r²SCAN+rVV10 run on one K atom on a perfect, vacancy-free 1T-ZrS2 ML sheet (freestanding), at its landing site (remark: the spin state depends on the k-mesh) finished: Hirshfeld moment of K = 0.00 μB, net spin moment = 1 μB
r²SCAN+rVV10 run on K (single atom) / free-standing pristine 1L 1H-MoS2, at its landing site (remark: the spin state depends on the k-mesh) finished: Hirshfeld moment of K = 0.00 μB, net spin moment = 1 μB